PET-OMAD-S (machine-learned potential) run on TaNb2As in I-4, No. 82 finished: formation energy = -0.42 eV/atom
mBEEF run on HfNbCSn in P-3m1, neutral C vacancy (next to 6 Hf), 32-atom cell, from the pure elements (remark: doubtful: it includes the strain energy of another functional's geometry) finished: formation energy = 3.39 eV
HSE run on Na2SnICl3 in Amm2, No. 38 finished: formation energy = -1.40 eV/atom
r²SCAN run on ZnSnSb2 in I-42d (remark: doubtful: the k-mesh, or the interpolation on it, may be too coarse) finished: a = 6.364 angstrom, unit-cell edge length c = 12.50 angstrom [expt.: a = 6.28, c = 12.56 Å (chalcopyrite)]
PET-OMat-S (machine-learned potential) run on CaYCuSTe2 in Cmcm, No. 63, Bi_Ca center, sublattice concentration 1/6 finished: energy of substitution = 4.08 eV
r²SCAN run on Mg3Ga in Pm-3m, (111) surface, 12.5 Å film (remark: doubtful) finished: DOS near E_F (about ±0.2 eV) = 0.372 states/eV per atom
vdW-DF-cx run on SrSiO3 in Pm-3m, Na substituting for Sr, 1 in 8 finished: energy of substitution = 4.25 eV
mBEEF run on CdHg2SeO6 in P-1, No. 2, N_O center (site 1 of 6), sublattice concentration 1/24 finished: total spin moment m_s of the cell = 0.999 μ_B, largest single-site spin moment (m_max) = 0.588 μ_B
GGA-PBEsol run on C40 TiSi2 in P6222, (0001) surface, 4.4 Å film finished: DOS near E_F (about ±0.2 eV) = 0.763 states/eV per atom
r²SCAN run on ZnHfN2 in I-42d, No. 122, Zn_Hf[0] center, supercell size: 32 atoms, reference: pure elements finished: formation energy = 7.16 eV
r²SCAN run on La2NiSb in Pnma, No. 62, (0 1 0)-oriented surface, film thickness 6.7 Å finished: DOS near E_F (about ±0.2 eV) = 0.809 states/eV per atom
GGA-PBEsol run on B6P2AsSb3 in P3m1, No. 156, V_B[0] center (next to 3 As and 1 Sb), supercell size: 48 atoms, reference: pure elements (remark: doubtful) finished: formation energy = 1.41 eV
HSE run on AgGaSe2O8 in C2/m, No. 12 finished: formation energy = -0.85 eV/atom
TM run on Mg7Ga4 in P-6m2, No. 187 finished: DOS near E_F (about ±0.4 eV) = 0.320 states/eV per atom
HSE run on KGaH2 in Cmcm, (001) surface, 18.0 Å film (remark: doubtful: the gap is so narrow that the bands may be crossed or inverted) finished: calculated smallest direct gap = 0.298 eV
HSE run on SnSi2Ge3 in P-4m2, No. 115, V_Ge[0] center (site 4 of 4), supercell size: 24 atoms, reference: pure elements (remark: doubtful: it includes the strain energy of another functional's geometry) finished: formation energy = 1.65 eV
rev-vdW-DF2 run on cubic BaZrO3 in Pm-3m, Bi substituting for Ba, 1 in 8 (remark: doubtful) finished: total spin moment m_s of the cell = 0.179 μ_B, largest single-site spin moment (m_max) = 0.039 μ_B
r²SCAN run on Zr2InS4 in P2/m, No. 10 finished: a = 6.309 angstrom, unit-cell edge length b = 3.633 angstrom, unit-cell edge length c = 7.869 angstrom
GGA-PBEsol run on Ti5Ge in Cmmm, No. 65 finished: calculated band-gap energy = 0.00 eV
HSE run on Na2AuSb in Cmcm, As substituting for Sb, 1 in 8 finished: calculated widest band gap in the vicinity of the Fermi level = 0.665 eV, calculated gap between the highest occupied and lowest unoccupied levels = 0.665 eV
HSE run on In2Al2P3Sb in Cm, No. 8 finished: calculated band-gap energy = 1.05 eV
v2-sregTM run on GaAlS3 in Cmc21, No. 36 finished: calculated widest band gap in the vicinity of the Fermi level = 2.725 eV, calculated gap between the highest occupied and lowest unoccupied levels = 2.725 eV
GGA-PBEsol run on Ag2AlGaSTe3 in P1, No. 1 finished: bulk modulus B = 53 GPa
HSE run on MnFeSi2 in P21, No. 4, (1 0 0)-oriented surface, film thickness 13.3 Å (remark: doubtful: it includes the strain energy of another functional's geometry) finished: specific surface energy = 1.30 J m-2